| Compound | Symmetry | Case | Functional | Strain normal to the (0001) plane [%] |
|---|---|---|---|---|
| rhombohedral F2FrK | R-3m | -2.4% biaxial strain in the (0001) plane | r2SCAN | 2.432 |
| trigonal Al2AsSb | P3m1 | -1% biaxial strain in the (0001) plane | r2SCAN | 0.436 |
| rhombohedral Al3Ga2N5 | R3m | -1.2% biaxial strain in the (0001) plane | r2SCAN | 0.466 |
| trigonal Al5As5GaP | P3m1 | -1.2% biaxial strain in the (0001) plane | r2SCAN | 0.516 |